With ωB97M-V/SMD//B3LYP-D4 with no outer waters, we obtain for aqueous [Fe(C2H4NO2)3] (distorted octahedral, sextet, ligand bound by 3 amine N and 3 carboxyl O; ligand, in any protonation state: glycinate) an IAO-derived charge on the iron atom of 1.87 e, a mean intrinsic atomic orbital charge per glycinate ligand of -0.62 e, a max q_IAO(H) of 0.346 e and a net spin population (α − β) on Fe of 4.30.